crystal & space group & system & method & remark & result \\
\hline
TeAsI & Pm, no. 6 & 67% unlike-species pairs, Pm ordering & MACE-MPA-0+D3(BJ) (machine-learned potential) & doubtful & E − E(P21/m ordering) 114.7 meV/atom \\
NiIrSi$_4$ & R$\bar{3}$m, no. 166 & -0.8% uniaxial strain parallel to [0001] & r2SCAN meta-GGA & - & cell volume per atom 14.1 Å³ per atom \\
NiTaTi$_2$ & Ama2, no. 40 & - & DFT-LDA & doubtful: it includes the strain energy of another functional's geometry & E$_{form}$ -0.19 eV/atom \\
TaZrSrBaO$_6$ & P4$_2$/mmc, no. 131 & - & r2SCAN meta-GGA & - & calculated density 7.047 g/cc; average nearest-neighbour interatomic distance 2.200 Å; unit-cell edge length a 5.825 Å; lattice parameter c 8.238 Å \\
TaNaO$_3$ & Cmmm, no. 65 & - & r2SCAN meta-GGA & - & average electron effective mass 0.52 m₀ \\
ordered Al$_2$Sn$_{0.5}$Ge$_{0.5}$Te & I$\bar{4}$, no. 82 & +1.2% uniaxial strain parallel to [110] & HSE06 hybrid DFT & - & calculated energy gap 1.46 eV \\
Sr2LaFe3O9 & P-3m1 & -0.5% biaxial strain in the (0001) plane & r2SCAN meta-GGA & - & unit-cell edge length a 5.422 Å; lattice parameter c 6.686 Å; calculated density 6.104 g/cc; average nearest-neighbour interatomic distance 2.074 Å; shortest Fe–neighbor distance in the first coordination shell 1.912 Å; largest Fe–ligand distance in the first coordination shell 1.928 Å \\
Ti3SbO2 & P-3m1 & - & r2SCAN+SOC & - & density of states within about 0.2 eV of the Fermi energy 0.802 states/eV per atom \\
Ta2Zn3Al3 & Pmmm & on the lattice of Hf2Zn3Al3 & AM05 & - & calculated energy gap 0.00 eV \\
palmierite-type V$_2$Sr$_3$O$_8$ & - & (0001)-plane biaxial strain: +1.5% & CHGNet 0.3.0 (machine-learned potential) & - & elastic strain energy 1.707 meV/atom; mean in-plane stress σ$_∥$ (positive = tensile) 1.203 GPa \\
ZrY$_2$CaO$_6$ & R3, no. 146 & - & MACE-MPA-0+D3(BJ) (machine-learned potential) & - & cell volume per atom 14.2 Å³ per atom \\
ordered NaBa$_{0.5}$Sr$_{0.5}$BO$_3$ & C2/m, no. 12 & 40% unlike-species pairs, C2/m ordering & r2SCAN meta-GGA & - & E$_{form}$ -2.78 eV/atom \\